polar orthorhombic ZrO2 (space group 29) with a cation-site Ge fraction of 6.25%, epitaxially strained to the (001) plane of the polar phase at +1% biaxial strain, in its own lowest-energy orientation, single Zr30Ge2O64 SQS by r2SCAN+rVV10 → cell volume per cation 34.16 Å3, mean in-plane stress (tensile positive) 2.4 GPa
polar Pca2₁ ZrO2 containing La on 6.25% of cation sites together with compensating O-site vacancies on 1.56% of O sites, (111)-oriented film at -1% biaxial strain, single Zr30La2O63 special quasirandom structure by r2SCAN+rVV10 → cell volume per cation 34.22 Å3, ⟨δ_polar⟩ of the anions from fluorite sites 0.281 angstrom, mean in-plane stress (tensile positive) -3.4 GPa
polar Pca2₁ ZrO2 containing Yb on 6.25% of cation sites together with compensating O-site vacancies on 1.56% of O sites, 0 GPa, one Zr30Yb2O63 quasirandom supercell, spatially uniform +P to −P switching, cross-plane oxygen motion through Pbcm by r2SCAN+rVV10 (remark: 4f levels left out) → transition-state cell volume normalized per cation site 33.34 Å3, theoretical band gap (at the transition state) 3.51 eV
polar orthorhombic (Pca21) Hf0.5Zr0.5O2 with Gd on 6.25% of the cation sites and compensating vacancies on 1.56% of the O sites, (001) film at -1% biaxial strain, one quasi-random Hf15Zr15Gd2O63 cell, lowest unconstrained path found for polarization reversal in 32 formula units by r2SCAN+rVV10 (remark: 4f levels left out) → transition-state cell volume normalized per cation site 33.60 Å3, theoretical band gap (at the transition state) 4.06 eV